{"compound": "SrMn2Sb2", "space_group": "P-3m1", "system": "Si substituting for Sb, 1 in 12", "method": "r2SCAN+rVV10", "remark": "doubtful", "total spin moment per cell [Bohr magnetons]": 0.111, "largest single-site spin moment (m_max) [Bohr magnetons]": 4.246}
{"compound": "Sb2Te5", "system": "neutral Sb on the Te site (Sb_Te) (4-fold site) in a sheet, 35-atom supercell", "method": "DFT-LDA", "remark": "doubtful: the moment doesn't fit the electron count, so bands are partly filled on this k-mesh", "total spin moment per cell [Bohr magnetons]": 0.657, "largest single-site spin moment (m_max) [Bohr magnetons]": 0.048}